CuAgCrO4 [I-4] was studied in PET-MAD-S 1.6 (machine-learned potential), where its wavenumber of the lowest-lying optical phonon at the Brillouin zone centre (negative if imaginary) equals 65.24 cm⁻¹.

Mn2Co3Si [P6_3/mmc] was studied in MACE-MPA-0 (machine-learned potential), where its wavenumber of the lowest-lying optical phonon at the Brillouin zone centre (negative if imaginary) equals 91.92 cm⁻¹.

Ta2Au9Ni [P4/mmm] was studied in GGA-PBEsol, where its wavenumber of the lowest-lying optical phonon at the Brillouin zone centre (negative if imaginary) equals -31.96 cm⁻¹.

Within PET-OMat-S+D3(BJ) (machine-learned potential), Y2ScInN4 [C2/m] is found to have a wavenumber of the lowest-lying optical phonon at the Brillouin zone centre (negative if imaginary) of 113.4 cm⁻¹.

Within MACE-MPA-0 (machine-learned potential), Sc2Rh4Cu2B [I4/mmm] is found to have a wavenumber of the lowest-lying optical phonon at the Brillouin zone centre (negative if imaginary) of 87.58 cm⁻¹.

ScLiAlSn [Pmmm] was studied in HSE12s, where its wavenumber of the lowest-lying optical phonon at the Brillouin zone centre (negative if imaginary) equals 139.5 cm⁻¹.

Hf2Ir3CuSi4 [P-4m2] was studied in GGA-PBEsol, where its wavenumber of the lowest-lying optical phonon at the Brillouin zone centre (negative if imaginary) equals 63.15 cm⁻¹.

PbCd3S4 [Pm] was studied in PET-OMat-S+D3(BJ) (machine-learned potential), where its wavenumber of the lowest-lying optical phonon at the Brillouin zone centre (negative if imaginary) equals 24.92 cm⁻¹.

CrNb3C2N2 [P3m1] was studied in MACE-MPA-0 (machine-learned potential), where its wavenumber of the lowest-lying optical phonon at the Brillouin zone centre (negative if imaginary) equals 91.85 cm⁻¹.

TiTa4Fe5 [P4/mmm] was studied in PET-OMat-S (machine-learned potential), where its wavenumber of the lowest-lying optical phonon at the Brillouin zone centre (negative if imaginary) equals 45.59 cm⁻¹.

Within MACE-MPA-0 (machine-learned potential), CoPt2Ge4 [C2/m] is found to have a wavenumber of the lowest-lying optical phonon at the Brillouin zone centre (negative if imaginary) of 62.14 cm⁻¹.

Tl2NiCl5 [I4mm] was studied in GGA-PBEsol, where its wavenumber of the lowest-lying optical phonon at the Brillouin zone centre (negative if imaginary) equals 12.82 cm⁻¹.

LiOsAs2O6 [R3] was studied in SevenNet-0 (machine-learned potential), where its wavenumber of the lowest-lying optical phonon at the Brillouin zone centre (negative if imaginary) equals 67.99 cm⁻¹.

Within GGA-PBEsol, Li2CdGeTe4 [I-42m] is found to have a wavenumber of the lowest-lying optical phonon at the Brillouin zone centre (negative if imaginary) of 23.36 cm⁻¹.

HfZr4Hg [P4/mmm] was studied in GGA-PBEsol, where its wavenumber of the lowest-lying optical phonon at the Brillouin zone centre (negative if imaginary) equals 44.92 cm⁻¹.

Hf3C2N [P-3m1] was studied in PET-OMat-S (machine-learned potential), where its wavenumber of the lowest-lying optical phonon at the Brillouin zone centre (negative if imaginary) equals 97.11 cm⁻¹.